{"formula": "(110)-oriented Pt₄Pd₄Zn surface", "sg": "I4/mmm", "case": "17.4 Å slab", "xc": "DFT (PBEsol)", "E_vac − E_F [eV]": 5.34}